First-principles data

Formula  Space group  System  Functional  Seebeck coefficient with 10¹⁹ electrons per cm³ at 900 K, with scattering in proportion to the density of states [μV/K]  Seebeck coefficient with 10¹⁹ holes per cm³ at 900 K, with scattering in proportion to the density of states [μV/K]
In1 S6 Sc3  C2/c  temperature: 900, bands: hse06, doping: 19  Boltzmann transport with scattering in proportion to the density of states (r2SCAN's bands fitted to HSE06's, with spin-orbit coupling)  -454  441